Computed values

crystal; symmetry; system; theory; remark; result
filled skutterudite Ru4LaP12; -; (001) in-plane biaxial strain of -1.5%; DFT-PBEsol; -; "electronic density of states near the Fermi level (within about 0.4 eV) 0.165 states/eV per atom; strain energy 7.921 meV atom⁻¹; average in-plane normal stress (+ tensile, − compressive) -5.550 GPa"
monoclinic Sn2MoS6; C2/m; -; rSCAN; -; "electronic density of states near the Fermi level (within about 0.2 eV) 0.293 states/eV per atom; degree of spin polarisation around E_F 45.42 %; highest spin magnetic moment among all atomic sites 1.351 μ_B"
orthorhombic GeSi2N4; Imma; -; DFT-PBEsol; without LO-TO splitting; top zone-centre optical mode 903 1/cm
cubic Al2MgS4; Fd-3m; under biaxial strain of +1% in the (001) plane, other dimensions fixed; DFT-PBEsol; -; "⟨d_NN⟩ 2.431 Å; min. Al–1NN distance 2.432 Å; maximum first-shell Al–neighbour separation r_max 2.443 Å"
rhombohedral AsTe3; R3m; -; DFT-PBEsol; -; formation energy per atom 0.09 eV per atom
PbSeO3; -; two-dimensional crystal; DFT-PBE; -; VBM depth below vacuum 6.28 eV
tetragonal CSiO4; I4_1md; uniaxial strain ∥ [110]: +2.4%; DFT-r2SCAN; -; mean atomic volume 9.5 Å³/atom
Cd2ZnS2Se; P3m1; -; GW (G0W0 from PBE); -; theoretical bandgap energy 1.26 eV
KNbO3; Amm2; +2% uniaxial strain along [100]; PET-OMAD-S+D3(BJ) (machine-learned potential); -; "strain energy 4.806 meV atom⁻¹; σ_uniaxial (tensile > 0) 6.222 GPa"
tetragonal SnNiCoSi; P4mm; (001) in-plane biaxial strain of -0.5%; DFT (LDA); -; lattice strain perpendicular to the (001) planes 0.760 %
NaAuZnO2; I4mm; at 7.5 GPa; DFT-PBE; -; electronic density of states near the Fermi level (within about 0.2 eV) 0.136 states/eV per atom
hexagonal WHfN2; P-6m2; under biaxial strain of +4.5% in the (0001) plane, other dimensions fixed; DFT-r2SCAN; -; "electronic density of states near the Fermi level (within about 0.2 eV) 0.275 states/eV per atom; mean Fermi speed 2.715 10⁵ m/s; strain energy 96.32 meV atom⁻¹; average in-plane normal stress (+ tensile, − compressive) 28.61 GPa"